Within DFT (r2SCAN), Na₂InGaTe₄ [Pmm2] is found to have a total energy with respect to the I4̄2m-ordered phase of 4.752 meV/atom.

CdHg₂ZnS₄ [C2] was studied in hybrid DFT (HSE06), where its total energy with respect to the I4̄2m-ordered phase equals -0.486 meV/atom.

Li₂HgBr₄ [Aem2] was studied in r2SCAN+SOC, where its total energy with respect to the I4̄2m-ordered phase equals 16.73 meV/atom.

Within DFT (PBEsol), Hg3ZnTe4 [Pmm2] is found to have a total energy with respect to the I4̄2m-ordered phase of 2.899 meV/atom.

Cu₂CrSe₄ [Aem2] was studied in SevenNet-0 (machine-learned potential) (remark: doubtful: it includes the strain energy of another functional's geometry), where its total energy with respect to the I4̄2m-ordered phase equals 99.83 meV/atom.

Cu2BiScSe4 [Amm2] was studied in hybrid DFT (HSE06), where its total energy with respect to the I4̄2m-ordered phase equals -7.341 meV/atom.

ZnIn₂SnSb₄ [Amm2] was studied in WC (remark: doubtful: it includes the strain energy of another functional's geometry), where its total energy with respect to the I4̄2m-ordered phase equals 9.523 meV/atom.

Within DFT (r2SCAN), Mg₂CuGaSe₄ [Aem2] is found to have a total energy with respect to the I4̄2m-ordered phase of 10.08 meV/atom.

Ir6SnGe [P42/mcm] was studied in DFT-LDA (remark: doubtful: it includes the strain energy of another functional's geometry), where its total energy with respect to the I4̄2m-ordered phase equals 14.90 meV/atom.

Within MN15, Ga₄GeSb₂Te [Fmm2] (Fmm2 order) (remark: doubtful: it includes the strain energy of another functional's geometry) is found to have a total energy with respect to the I4̄2m-ordered phase of 11.01 meV/atom.

NaCuIn₂Se₄ [Aem2] was studied in vdW-DF-C09, where its total energy with respect to the I4̄2m-ordered phase equals 27.01 meV/atom.

Within DFT (PBEsol), Cu₂InAlSe₄ [Aem2] is found to have a total energy with respect to the I4̄2m-ordered phase of 29.47 meV/atom.

Rb₂CsNbO₄ [I4̄] was studied in vdW-DF2 (remark: doubtful: it includes the strain energy of another functional's geometry), where its total energy with respect to the I4̄2m-ordered phase equals 21.24 meV/atom.

AgCuIn₂S₄ [C2] was studied in hybrid DFT (HSE06) (remark: doubtful: it includes the strain energy of another functional's geometry), where its total energy with respect to the I4̄2m-ordered phase equals -0.865 meV/atom.

Within hybrid DFT (HSE06), Ag2ZnSnS4 [Ama2] (remark: doubtful: it includes the strain energy of another functional's geometry) is found to have a total energy with respect to the I4̄2m-ordered phase of 11.44 meV/atom.

K₂HgSiTe₄ [P4₂/mcm] (P-42m order with 0% unlike pairs) was studied in hybrid DFT (HSE06), where its total energy with respect to the I4̄2m-ordered phase equals 84.63 meV/atom.

Within SCAN+rVV10, AgCd2AlSe4 [Amm2] (remark: doubtful: it includes the strain energy of another functional's geometry) is found to have a total energy with respect to the I4̄2m-ordered phase of 90.94 meV/atom.

Within DFT (r2SCAN), MgHg₃Se₄ [Amm2] is found to have a total energy with respect to the I4̄2m-ordered phase of -0.161 meV/atom.

Within PET-OMat-S (machine-learned potential), Cd2SnGeAs4 [C2] is found to have a total energy with respect to the I4̄2m-ordered phase of -27.50 meV/atom.

Cu₂CdHfSe₄ [Aem2] was studied in DFT (PBEsol), where its total energy with respect to the I4̄2m-ordered phase equals 67.24 meV/atom.

Within hybrid DFT (HSE06), MgBeZn₂Se₄ [Ama2] is found to have a total energy with respect to the I4̄2m-ordered phase of 10.54 meV/atom.

LiNaAl₂Se₄ [Pmm2] was studied in RPA@r2SCAN, where its total energy with respect to the I4̄2m-ordered phase equals -1.509 meV/atom.

Within DFT (PBEsol), Cu₂ZnGeSe₄ [Ama2] is found to have a total energy with respect to the I4̄2m-ordered phase of -0.145 meV/atom.

Ag₃BiO₄ [Amm2] was studied in DFT (r2SCAN) (remark: doubtful: it includes the strain energy of another functional's geometry), where its total energy with respect to the I4̄2m-ordered phase equals -2.532 meV/atom.